Simulation summary

[r²SCAN + Kubo-Greenwood on PBEsol geometries] Cu [Fm-3m], randomly placed Mo atoms on Cu sites, 5.8 per 100 lattice sites, begun with parallel moments, atoms at rest, averaged over directions (remark: this functional tends to overestimate metals' moments; relaxed without spin): ρ0↑ (↑ = spin parallel to the starting moments) = 180 μΩ cm, spin-down residual resistivity (spin antiparallel to the initial moments) = 180 μΩ cm
[LDA + Kubo-Greenwood on PBEsol geometries] moly disilicide (MoSi2) [I4/mmm, No. 139], random substitution of silicon by molybdenum, 5.8 per 100 lattice sites, or 9% of the Si sites, begun with parallel moments, atoms at rest, averaged over directions (remark: the true value may be far higher, owing to localization; the host has few or slow carriers, so it may be off severalfold; run without spin, though such a defect may be magnetic; relaxed without spin): ρ0↑ (↑ = spin parallel to the starting moments) = 780 μΩ cm, spin-down residual resistivity (spin antiparallel to the initial moments) = 780 μΩ cm